First-principles data

With r²SCAN+rVV10 with HSE06 band edges, we obtain for a cadmium-on-sulfur antisite (Cd_S) in cadmium monosulfide (CdS) (space group P63mc) (2b position, (x, y, z) = (1/3, 2/3, 0.29), growth chemical potentials giving the defect its lowest E_form) (remark: further charges may be stable) a defect formation energy E^f for a mid-gap Fermi level of 1.33 eV.